{"compound": "ordered W0.5Mo0.5SSe", "space_group": "No. 8", "system": "freestanding sheet, thickness of 2 layers", "method": "r2SCAN+D3(BJ)", "harmonic average of the effective mass of holes over crystal directions [m₀]": 1.267}
{"compound": "GaAlNAs", "space_group": "P3m1", "system": "neutral Ga-on-Al antisite (4-fold site), 32-atom cell, from the pure elements", "method": "LDA", "remark": "doubtful: it includes the strain energy of another functional's geometry", "ΔEf [eV]": 0.33}
{"compound": "PtNiGe", "space_group": "I-4m2", "system": "(100) surface, 9.7 Å film", "method": "PBE", "γ_surf [J/m2]": 1.26}
{"compound": "ScNbC2", "space_group": "R-3m", "method": "LDA", "density of electronic states g(E) within roughly 0.4 eV on either side of the Fermi level [states/eV per atom]": 0.176}
{"compound": "Mn2CoO3", "space_group": "No. 71", "system": "(001) surface, 8.9 Å slab", "method": "PBEsol", "γ_surf [J/m2]": 1.43}
{"compound": "2H-CuInO2", "space_group": "No. 194", "system": "lead substitutional on indium, substituted fraction x = 1/8", "method": "PBE", "cell parameter a [Å]": 3.386, "lattice parameter c [Å]": 11.69, "mean distance between the dopant and its 6 nearest neighbours [Å]": 2.362, "lattice volume change on a per-atom basis [%]": 2.830}
{"compound": "ordered LiFeP0.5As0.5", "space_group": "No. 99", "system": "selenium substitutional on phosphorus, substituted fraction x = 1/4", "method": "PBEsol", "density of electronic states g(E) within roughly 0.4 eV on either side of the Fermi level [states/eV per atom]": 0.538, "total spin magnetic moment of the cell [μB]": 0.044, "maximum spin magnetic moment on a single atom [μB]": 0.016}
{"compound": "Y4P2Se2S", "space_group": "P-42m", "method": "HSE06", "theoretical band gap [eV]": 0.64}